First-principles data

- yttrium oxybromide (YOBr) (space group P4/nmm, No. 129): r2SCAN+D4 mass density 4.99 g cm⁻³, energy relative to competing phases -98 meV/atom
- Th3O4Br4 (space group C2/m): DFT (r2SCAN) ΔH$_{f}$ -3.17 eV per atom
- Ra$_{2}$LaTaO$_{6}$ (space group R$\bar{3}$m, No. 166): DFT (r2SCAN) ΔH$_{f}$ -3.19 eV per atom
- SrAuZn (space group Pnma, No. 62): r2SCAN+rVV10 planar-surface α$_{s}$ 37 %, localized surface plasmon resonance quality factor −ε$_{1}$/ε$_{2}$ at 633 nm 0.16, spectral reflectance at 633 nm 52 %, visible light transmittance of a film 10 nm thick 29 %, reflectance difference between polarizations at 633 nm 10 points